DFT-r2SCAN gives orthorhombic PdCaCsF$_6$ (space group Imma) a Cs 5p PDOS per atom integrated over occupied states of 6.0, a centroid of the occupied Cs 5p PDOS (E$_{VBM}$ = 0) of -6.30 eV, a Pd 4d PDOS per atom integrated over occupied states of 7.9, a centroid of the occupied Pd 4d PDOS (E$_{VBM}$ = 0) of -3.01 eV, a F 2p PDOS per atom integrated over occupied states of 5.7 and a centroid of the occupied F 2p PDOS (E$_{VBM}$ = 0) of -3.65 eV.
DFT-r2SCAN gives orthorhombic Al$_3$Ba$_4$Ge (space group Pmm2) an intraband plasma frequency of 0.79 eV, a √⟨v_F²⟩ of 1.69 ×10⁵ m/s, a figure of merit ρ$_{0λ}$ of 151 ×10⁻¹⁶ Ω m², a smallest principal plasma frequency of 0.64 eV, a plasma frequency along the direction where it is highest of 1.02 eV and a ρ$_{0λ}$ along the best axis of 107 ×10⁻¹⁶ Ω m².
DFT-r2SCAN predicts that rhombohedral Ir$_5$Rh$_2$La$_2$ (space group R$\bar{3}$m) has an Ir 5d PDOS per atom integrated over occupied states of 7.9 and a normalized first moment of the occupied Ir 5d projected density of states about E$_F$ of -2.89 eV.
DFT-r2SCAN predicts that ErMoB4 (space group No. 55) has a Pugh's ductility index (B/G) of 1.12, a longitudinal sound velocity of 7.80 km/s, a shear sound velocity of 4.98 km/s, an average acoustic velocity of 5.47 km/s, a Debye temperature of 746 K and a κ$_{ph}$,min of 2.1 W m-1 K-1.